{"formula": "interstitial H near the interface of Al2O3 on cation-terminated In0.5Ga0.5As(001)", "case": "0.4 Å into the amorphous Al2O3 from interface 1, the upper cation-terminated (001) face of In0.5Ga0.5As against Al2O3, bonded to 1 O at charge +1, bonded to 1 In at charge -1", "xc": "HSE06", "remark": "one site in one model; includes a wider rearrangement of the stack; the H stays a proton, with its electrons on the stack's own atoms; not converged with the cell's size; a charge may be bound only by the small cell; this method missed its lab check", "effective correlation energy U_eff at charge state 0 [eV]": -0.69}
{"formula": "W on Hf's site near the interface of monoclinic HfO2(001) on amorphous SiO2", "case": "site 1.1 Å inside monoclinic HfO2, counted from interface 2, coordinated to 7 O", "xc": "HISS", "remark": "one site in one model; the same calculation in HSE06 missed its lab check", "effective correlation energy U_eff at charge state +1 [eV]": 0.80, "effective correlation energy U_eff at charge state 0 [eV]": 1.54}
{"formula": "Ge on Si's site near the interface of HfO2/SiO2 on Si(001)", "case": "1.2 Å into the amorphous SiO2 from interface 2, the first interface of SiO2 with HfO2, at a site bonded to 4 O", "xc": "HSE06", "remark": "one site in one model; includes a wider rearrangement of the stack; this method missed its lab check", "effective correlation energy U_eff at charge state -1 [eV]": -1.47}
{"formula": "Zn substituting for Hf near the a-HfO2/a-InGaZn4O7 interface", "case": "a-HfO2 side, 1.0 Å from interface 2, site with 7 O nearest neighbors", "xc": "HSE06", "remark": "one site in one model; includes a wider rearrangement of the stack; involves a charge at which the stack's own anions bond to each other; this method missed its lab check", "effective correlation energy U_eff at charge state 0 [eV]": 0.91}